Within RPBE ΔSCF on r2SCAN+rVV10 geometries, a surface Ta atom (bonded to 5 N, and to O and N of the adsorbate; 0.2 Å below the adsorbate-free surface's top heavy atom) beside intact adsorbed N2O on bare cubic TaN(100), distorted (coverage 0.65 per nm²) (remark: its lab check passed, but had no case like this; the thin slab distorts; the surface is metastable, as it has a lower form; the slab is probably too thin, so it may be 0.4 eV off; its calibration, in a metal, may not carry over; at best metastable, as a reacted form is lower) is found to have a core-level Ta 4f7/2 binding energy (from the Fermi level, calibrated to one measured line) of 24.47 eV.
the B-decorated C54 TiSi₂(001)/C54 TiSi₂(001) interface (6.8 B atoms nm⁻²) (layers listed bottom to top, close-packed rows aligned, a < b < c setting) was studied in PBEsol + Landauer transport (remark: the same calculation in r2SCAN missed its lab check on sharp joins of pure metals; an idealized interface; a lower structure may exist), where its specific resistance equals 2.03 fΩ m², its mean electron reflection probability equals 52.2 % and its Landauer conductance per area equals 0.2571 ×10¹⁵ S/m².
Within r²SCAN, polar orthorhombic (Pca21) Hf0.5Zr0.5O2 with Sc on 6.25% of the cation sites and compensating vacancies on 1.56% of the O sites ((001) film at +3% biaxial strain, one quasi-random Hf15Zr15Sc2O63 cell, uniform polarization reversal through the tetragonal structure) (remark: not checked against measurements; the tetragonal structure is no minimum here, so the path may pass by others) is found to have an energy of the reversed state relative to the start, with the dopants left in place of 7.5 meV per formula unit and a spontaneous polarization (half the charge switched along c) of 35.2 μC/cm².
Within RPBE, P at the [11̄0] Σ19 (116) symmetric tilt grain boundary in bcc Mo (solute coverage of one atom per 0.61 nm²) (remark: only its sign in r2SCAN was checked against measurements) is found to have a Rice-Wang change in the work of separation per solute atom (negative if embrittling) (solute at its most stable site on either fracture surface) of -0.81 eV.
2H-WSe₂ (space group P63/mmc) with As replacing 2.08% of the Se atoms (6.7×10²⁰ cm⁻³) (bulk layered structure, periodically repeated neutral impurities, r2SCAN+rVV10 lattice of the pure host, spin-orbit coupling not included) was studied in TASK on r2SCAN+rVV10 geometries (remark: not checked against measurements), where its energy of the conduction valley at 0.25 of the way from K to H relative to the band edge (undoped host) equals 0.096 eV, its change on doping in the energy of the conduction valley at 0.25 of the way from K to H relative to the band edge equals 0.001 eV, its depth of the valence valley at K below the valence band edge (undoped host) equals 0.222 eV and its change on doping in the depth of the valence valley at K below the valence band edge equals -0.020 eV.
An Al vacancy defect (VAl) in sapphire (alumina) (charge +1, spin 1, about C1 symmetry, nucleus: O with 4 Al at 1.86 to 1.99 Å, 2.3 Å from the atom with the most spin) was studied in r2SCAN on HSE06 geometries (remark: the state is in doubt; in a test radical the isotropic part was over 25% off the all-electron value), where its isotropic ¹⁷O hyperfine coupling a equals -15.3 MHz and its axial ¹⁷O hyperfine coupling b (A∥ = a + 2b) equals -11.2 MHz.
Within GGA-PBEsol, the (031) twin boundary in m-HfO₂ (remark: from thin grains and few k-points, so it can be tenths of an eV off) is found to have a highest occupied level relative to the bulk valence band maximum of 0.21 eV and a lowest empty level relative to the bulk conduction band minimum of -0.26 eV.
Within ωB97M-V//ωB97X-D3(BJ), F atom loss from gaseous CHF₂CF₂CH₂F to form CHF₂CF₂CH₂ (parent molecule: 1,1,2,2,3-pentafluoropropane) (remark: not checked against measurements) is found to have a bond dissociation energy at 0 K of 4.70 eV.